Calculations on a sheet of monoclinic InSe in C2/m (3 layers) with PBE+D3(BJ) yield a CBM effective mass of 0.30 m₀.
Calculations on ordered Hf₀.₅Zr₀.₅Br₄ in P2, #3 with PBE+D3(BJ) (remark: doubtful) yield a CBM effective mass of 5.28 m₀.
Calculations on ordered LiGeTa₀.₇₅Nb₀.₂₅O₅ in Pm, #6 with GGA-PBE (remark: doubtful) yield a CBM effective mass of 2.22 m₀.
Calculations on AgBiCrMoO8 in I-4 with GGA-PBE yield a CBM effective mass of 1.75 m₀.
With DFT-LDA, we obtain for a freestanding sheet of 2H-tungsten telluride (1-layer-thick film) a CBM effective mass of 0.32 m₀.
Calculations on a sheet of CuTe2Cl in P21/c (1 layer) with PBE+D3(BJ) yield a CBM effective mass of 1.57 m₀.
Calculations on a freestanding sheet of ordered Hf₀.₂₅Zr₀.₇₅Se₂ in P-3m1, #164 (3 monolayers) with rev-vdW-DF2 (remark: doubtful: the gap is so narrow that the bands may be inverted) yield a CBM effective mass of 0.34 m₀.
Calculations on Li₃AlGa₂S₆ in C2, #5 with PBE+D3(BJ) yield a CBM effective mass of 0.23 m₀.
Calculations on MgCdZn4O6 in Cm with GGA-PBE yield a CBM effective mass of 0.16 m₀.
Calculations on a freestanding sheet of ordered W₀.₅Mo₀.₅S₁.₅Se₀.₅ in Cm, #8 (2 monolayers) with r2SCAN+D3(BJ) yield a CBM effective mass of 0.40 m₀.
With GGA-PBEsol, we obtain for ordered Sn₁.₅Ge₀.₅SiN₄ in Pm, #6 a CBM effective mass of 0.24 m₀.
With r2SCAN meta-GGA, we obtain for Mg₂Ge₃O₈ in C2/m, #12 a CBM effective mass of 0.34 m₀.